Simulation summary

amorphous indium-zinc oxide (5:1 In:Zn), In atom (bonded to 6 O; 3.82 Å from the defect) at an O vacancy holding one H (charge +1; as H on metal; the missing O was bonded to 3 In; nearest metals In at 2.1 Å, In at 2.3 Å, In at 2.4 Å, Zn at 3.1 Å and In at 3.8 Å) by r²SCAN (remark: such values missed their lab check, which had only other elements; a learned potential made the glass) -> ¹¹⁵In nuclear quadrupole coupling constant (C_Q) 119 MHz, quadrupolar asymmetry parameter ηQ 0.56
amorphous In-Ga-Zn oxide (In:Ga:Zn = 2:1:2), Zn atom (bonded to 4 O at 1.92 to 2.07 Å), defect-free, quenched sample 6 by r2SCAN with semicore states (remark: such values missed their lab check; a learned potential made the glass) -> nuclear quadrupole coupling constant C_Q of ⁶⁷Zn -16.9 MHz
hexagonal lanthanum(III) oxide [P-3m1], Hf–Sr defect pair (Hf_La–Sr_La), charge -2, on the O site with 4 La at 2.37 to 2.45 Å, atom: Sr with 7 O at 2.42 to 3.01 Å, part of the defect by r2SCAN ΔSCF (remark: such values missed their lab check, which had only other elements; less sure, as charge may have moved towards the hole) -> ΔEB(Sr 3d) relative to Sr_La (q = -1) 0.10 eV, core-hole screening contribution to the Sr 3d binding-energy shift with respect to substitutional Sr_La with charge -1 -0.04 eV
4H-carborundum, S–N defect pair (S_C–N_i), ground-state structure at each charge state q by HSE (remark: not checked against measurements) -> variation in defect formation energy with Fermi level at the top of the valence band, charge state -1, isotropic volume change of -1.5% 456 meV, variation in defect formation energy with Fermi level at the top of the valence band, charge state -1, isotropic volume change of +1.5% -446 meV, formation energy at -2% (001) biaxial strain relative to the unstrained crystal, charge state -1, Fermi level at the valence band maximum 901 meV, formation energy at +2% (001) biaxial strain relative to the unstrained crystal, charge state -1, Fermi level at the valence band maximum -1128 meV, formation energy at -1% strain under [100] uniaxial stress relative to the unstrained crystal, charge state -1, energetically most favourable orientation, Fermi level at the valence band maximum 114 meV, formation energy at +1% strain under [100] uniaxial stress relative to the unstrained crystal, charge state -1, energetically most favourable orientation, Fermi level at the valence band maximum -249 meV
van der Waals heterostructure of monolayer PtS2 on polar monolayer Al2Te3 (α-In2Se3 structure), 2×2/√3×√3 stacking, 30° rotation, mismatch taken up by the polar layer, its dipole and fourfold-coordinated side facing PtS2 by HSE06 on r2SCAN+rVV10 geometries (remark: not checked against measurements) -> calculated band-gap energy 0.33 eV
zinc-blende GaAs [F-43m], Pt on Ga's site, charge 0, spin 3/2, about Td symmetry, nucleus: Pt with 4 As at 2.44 Å, part of the defect and with the most spin by DD-PBE0 on HSE06 geometries (remark: transition-metal guests' couplings missed their lab check; the ground state is unsure; the orbital term is left out, and may be large) -> b(¹⁹⁵Pt) (A∥ = a_iso + 2b) 0.00 MHz
amorphous gallium-zinc oxide (2:1 Ga:Zn), O atom (bonded to 3 Ga; 3.64 Å from the defect) (the lower in coupling of 2 such) at interstitial H (charge +1; as a hydroxyl; nearest metals Ga at 2.3 Å, Ga at 2.4 Å, Ga at 2.6 Å, Ga at 3.3 Å and Ga at 3.3 Å) by HSE06 on r2SCAN geometries (remark: such values missed their lab check; a learned potential made the glass; the sign means little, as η is near 1) -> NQCC C_Q for ¹⁷O 4.42 MHz
NiAl [Pm-3m], randomly placed Re atoms on Ni sites, 11.8 per 100 lattice sites, or 24% of the Ni sites by r2SCAN on PBEsol geometries -> DOS at EF 0.45 states/(eV atom)
amorphous Ga-Zn oxide (Ga:Zn = 5:1), O atom (neighbours Ga at 1.85 Å (which has 4 O), Ga at 1.87 Å (4 O), Zn at 2.00 Å (4 O)), defect-free, quenched sample 7, 1 eV broadening, energy scale calibrated to ZnO's measured peak by r2SCAN with a full core hole (remark: such values missed their lab check; a learned potential made the glass) -> O K-edge onset energy (σ = 0.25 Mb) 532.83 eV, centre of gravity of the oxygen K-edge X-ray absorption spectrum over 528–548 eV 538.46 eV, E_peak (O K-edge XAS, peak 1 of 2) 535.8 eV, position of the 2nd of 2 oxygen K-edge absorption peaks 539.1 eV
bare (1-102) surface of α-Al2O3, etch step CHF3(g) → CHF2 (on 1 Al and 1 O) + F (on 1 Al) (CHF3 breaking its C-F bond), periodic slab with a lateral area of 1.22 nm² by HSE06-D3(BJ)//r2SCAN+rVV10 -> calculated band gap of the thin slab before the reaction step, including surface states 5.74 eV, highest occupied orbital energy of the initial slab on the absolute vacuum scale -7.38 eV, vacuum-referenced lowest unoccupied eigenvalue of the slab prior to the step -1.64 eV, calculated electronic gap of the thin slab model at the TS geometry, counting surface states 3.98 eV, calculated bandgap of the thin slab with surface states in the adsorbed-product configuration 5.69 eV
regular N atom (as a self-trapping site) near the interface of SiO2 on Si3N4, a-Si3N4 side, 6.2 Å from interface 2, site with 3 Si nearest neighbors by HISS (remark: one site in one model; shallow levels aren't counted; the carrier is trapped on other atoms nearby) -> stable charge state at the VBM of amorphous Si3N4 1 e, charge state of lowest formation energy at the conduction band minimum of amorphous Si3N4 0.00 e
HfO2 (polar orthorhombic Pca2₁) doped with Er on 6.25% of the cation sublattice and charge-balanced by vacancies on 1.56% of O sites, (111) epitaxial film, biaxial strain of 0%, alloy modelled by one Hf30Er2O63 SQS, spatially uniform switching where the spacer layers turn polar and the polar layers turn into spacers by r²SCAN (remark: the same calculation in r2SCAN+rVV10 missed its lab check; real films switch at far lower fields) -> Ec (intrinsic, max. path slope, forward) 14.5 MV/cm, intrinsic coercive field for backward switching, from the steepest slope of the energy path 12.2 MV/cm
the gas-phase ligand exchange SiH(N(CH3)2)3 + SiH2Cl2 → SiHCl(N(CH3)2)2 + SiH2ClN(CH3)2 by ωB97X-D3(BJ) -> 298 K reaction entropy at 1 bar 19.4 J/(mol K), ΔZPE of reaction 2.5 kJ/mol
(101) face of alpha-cristobalite SiO2 with 2.4 O-bound trimethylsilyl groups and 2.4 OH groups per square nanometre, C atom (in a molecule with no bond to the surface; bonded to 4 C; one of 2 alike) of intact adsorbed 2,2,6,6-tetramethyl-3,5-heptanedione (enol), surface coverage 0.61 nm⁻² by HSE06 ΔSCF on r2SCAN+rVV10 geometries (remark: its lab check passed, but had no case like this; one of several forms of this termination) -> C 1s BE (vs. E_vac of the adsorbate-free surface, one-point calibration to experiment) 290.60 eV
gas-phase ion-pair formation e⁻ + TiCl(NMe2)2 → TiCl(NMe2)⁻ + NMe2⁺ (rearranged) + e⁻ by r2SCAN-D4//ωB97X-D3(BJ) (remark: not checked against measurements; a ground state's spin is unsure) -> reaction threshold energy from thermochemistry at 0 K 8.89 eV
Al(iPr-amd)(C2H5)2 adsorbed on Al/Cu-terminated η2-CuAl(001) (axes b < c < a), iPr-amd: N,N'-diisopropylacetamidinate by optB88-vdW//rev-vdW-DF2 (remark: the same calculation in rev-vdW-DF2 missed its lab check; some starts fell apart, so it may be short-lived) -> Ead (negative = bound) -1.51 eV, formation energy (reference phases: Al(s), CH4(g), NH3(g), H2(g)) 6.35 eV
amorphous In-Ga oxide (In:Ga = 2:1), O atom (bonded to 4 In; 3.56 Å from the defect) at an O vacancy (charge +2; the missing O was bonded to 2 In and 1 Ga; nearest metals Ga at 2.0 Å, In at 2.0 Å, In at 2.5 Å, In at 3.4 Å and In at 3.4 Å) by r²SCAN (remark: such values missed their lab check; a learned potential made the glass) -> NQCC C_Q for ¹⁷O -2.76 MHz, quadrupolar asymmetry parameter ηQ 0.86
gas-phase silylation Cu(iPr-amd) + SiH2Cl2 → Cu(SiHCl2) + HiPr-amd, HiPr-amd: N,N'-diisopropylacetamidine, iPr-amd: N,N'-diisopropylacetamidinate by PW6B95-D3(BJ)//ωB97X-D3(BJ) (remark: not checked against measurements) -> ΔH_rxn at 298 K -16.7 kJ/mol
reaction of ReCl5 with N2H4 to form Re(NH2NH)Cl4 and HCl in the gas phase by PBE0-D3(BJ)//ωB97X-D3(BJ) (remark: the same calculation in ωB97M-V missed its lab check on transition metals' reaction enthalpies; strong spin-orbit coupling is left out) -> ΔH_rxn at 298 K -76.7 kJ/mol
vacant N site near the junction of Si3N4 with the (001) surface of Si, a-Si3N4 side, 2.3 Å from interface 2, site with 3 Si nearest neighbors by HISS (remark: one site in one model; includes a wider rearrangement of the stack; the carrier is trapped on other atoms nearby; its rebonding leaves an atom further out short of a bond; the same calculation in HSE06 missed its lab check) -> energy of the +1/0 charge transition level above the valence-band maximum of silicon 0.95 eV, energy of the 0/-1 charge transition level above the valence-band maximum of silicon 1.19 eV
clean Pt(111), ordered monolayer of the phosphonic acid C7H9O3P (R-PO(OH)2 → RPO3H* + ½ H2, R = benzyl), 3.75 molecules/nm², 1 per cell by r2SCAN+rVV10 on rev-vdW-DF2 geometries (remark: this kind of calculation missed its lab check; such changes were mostly too negative; includes a rearrangement of the surface) -> WF shift vs. uncoated substrate -1.95 eV
bare Rh(111), band of the bend of CH bonded to two C and Rh (mixed with the C-C stretch of CH bonded to two C and Rh; the highest in wavenumber of 6 such; 2 modes per cell) at the reacting site before the step C5H5* + H* → CpH (earlier: CpH dissociates at a bond to H), 1.0 nm² cell by rev-vdW-DF2 (remark: such values missed their lab check in r2SCAN+rVV10) -> harmonic freq. (intensity-weighted avg.) 1337 1/cm
initially bare amorphous InGaZnO4, then modified (added HCl: 7.7 per nm²), recoil ejection of GaCl from the surface, kick along the outward normal to the group GaCl as a whole with ligands that it shared with its neighbours, which has 3 Ga-O, 1 Ga-Cl and 1 Cl-Zn bonds to the surface and whose Ga lies 4.11 Å below the highest atom, 1.16 nm² cell at 0 K, one trajectory after a recoil of 12.54 eV, the departing fragment being the kicked atoms with any ligands that hung on them, less any that have broken away by r2SCAN molecular dynamics (remark: may be off, as the trajectory didn't conserve energy well; a learned potential made the glass) -> elevation gain of the departing fragment at 380.26 fs 6.50 Å, elevation gain of the departing fragment at 441.58 fs 7.00 Å
amorphous In-Zn oxide (In:Zn = 2:1), O atom (bonded to 2 In and 2 Zn; 3.58 Å from the defect) at an O vacancy (charge +2; the missing O was bonded to 4 In; nearest metals In at 2.4 Å, In at 2.4 Å, In at 2.7 Å, In at 2.9 Å and Zn at 3.6 Å) by LAK on r2SCAN geometries (remark: such values missed their lab check; a learned potential made the glass) -> NQCC C_Q for ¹⁷O 1.98 MHz
first intermediate in the aqueous cleavage of the Si-Ge bond of SiH2-Ge on an edge of a ten-atom cage cut from silicon and capped with H, as on a (100) face, with Si elsewhere (a cluster model of SiGe) by HF, 3 further explicit waters, etchant at 1 mol/L, associative path; at this point: adduct by ωB97M-V/SMD//B3LYP-D4 -> WBI of the Si–Ge bond to the leaving group 0.70, IAO-derived charge of the silicon center 0.64 e, intrinsic atomic orbital (IAO) charge of the departing germanium -0.25 e, new-bond Si–F Wiberg index 0.33
monoclinic hafnium dioxide, Nb–Sc defect pair (Nb_Hf–Sc_Hf), ground-state structure at each charge state q by DD-r2SCAN (remark: not checked against measurements) -> relaxation volume ΔV_rel of the 0 charge state -3.4 Å3, formation energy sensitivity to equibiaxial tensile strain in the (001) plane for the defect with charge 0, ∂E_form/∂ε 76 meV/%, dE_f/dε (uniaxial stress ∥ [100], tensile ε > 0, q = 0) 20 meV/%
gaseous Co(allyl)(CO)2, name: (allyl)dicarbonylcobalt by binary-encounter-Bethe (BEB) theory on Hartree-Fock orbitals with an ωB97M-V threshold (remark: not checked against measurements; its ionization threshold is unsure) -> σ_ion (total, electron impact, 8 eV) 0.0913 Å², σ_ion (total, electron impact, 10 eV) 0.457 Å², σ_ion (total, electron impact, 12 eV) 0.954 Å², σ_ion (total, electron impact, 15 eV) 2.02 Å²
Ge(100)-(2×1) surface made up of H–Ge–Ge–SH dimers with all SH groups on one side of the row, band of the torsion of SH bonded to Ge (one mode per cell) at the reacting site after the step S-H* + SiMe3(NMe2) → S-SiMe3* + HNMe2, lateral cell size 1.3 nm² by rev-vdW-DF2 (remark: the product may have lower forms) -> ν̃_harm 343 1/cm
gaseous Al(OH)(Me-amd)2⁺, doublet, cation of: bis(N,N'-dimethylacetamidinato)(hydroxo)aluminium by ωB97X-D3(BJ) -> lowest Hirshfeld spin population on one N,N'-dimethylacetamidinato ligand 0.00, highest Hirshfeld spin population on one N,N'-dimethylacetamidinato ligand 0.97
individual Se atom on a defect-free, free-standing trigonal prismatic (1H) WS2 monolayer by RPBE-D3(0) on r2SCAN+rVV10 geometries (remark: r2SCAN+rVV10 missed the one such barrier measured; bonds of the sheet break open; new bonds form within the sheet; the atom probably desorbs more easily than it passes; partly strain, at r2SCAN+rVV10's lattice constant) -> activation energy for crossing the sheet from the site where it lands 7.58 eV
β-Si3N4(0001) with 6.0 NH2/nm² and 6.0 NH/nm², band of the symmetric N-H stretch of NH2 bonded to Hf (the higher in wavenumber of 2 such; one mode per cell) at the reacting site after the step N-HfCl2(NH2)* + NH3 → N-HfCl(NH2)2* + HCl (earlier: HfCl4 binds at N-H and loses Cl as HCl, then NH3 replaces the grafted group's Cl with NH2, releasing HCl), lateral cell size 1.5 nm² by GGA-PBEsol (remark: such values missed their lab check in r2SCAN+rVV10; the product may have lower forms) -> ν̃_harm 3403 1/cm
the gas-phase dissociative ionization e⁻ + AsMe2(OSiMe3) → AsMe(OSiMe3)⁺ + CH3 + 2 e⁻ by r2SCAN-D4//ωB97X-D3(BJ) (remark: not checked against measurements) -> reaction threshold energy from thermochemistry at 0 K 9.63 eV